Computed values

We ran SevenNet-0 (machine-learned potential) on a (001) slab of pyrite-type SnO2 (5.2 Å film) and found that its surface energy σ is 1.22 J/m^2.
When a (100) slab of InNi2La2 in P4/mbm, #127 (15.0 Å film) is calculated with PET-OMat-S (machine-learned potential), the surface energy σ is 0.95 J/m^2.
When a (11-20) slab of AlTa in P-6m2, #187 (8.8 Å film) is calculated with PET-OMat-S (machine-learned potential), the surface energy σ is 1.87 J/m^2.
We ran GGA-PBEsol on the (110) surface of InAl4 in I4/mmm (8.5 Å film) (remark: doubtful: it includes the strain energy of another functional's geometry) and found that its surface energy σ is 0.83 J/m^2.
When a (001) slab of Li4NH in I4_1/a, #88 (7.4 Å film) is calculated with DFT-LDA, the surface energy σ is 1.00 J/m^2.
We ran CHGNet 0.3.0 (machine-learned potential) on the (100) surface of Sr2Pt2Cd in Immm (9.1 Å film) and found that its surface energy σ is 0.52 J/m^2.
We ran PET-MAD-S 1.6 (machine-learned potential) on the (001) surface of IrCoGeSi in P21 (9.6 Å film) and found that its surface energy σ is 1.36 J/m^2.
We ran GGA-PBE on a (11-20) slab of In4NP2As in R3m, #160 (8.2 Å film) and found that its surface energy σ is 0.37 J/m^2.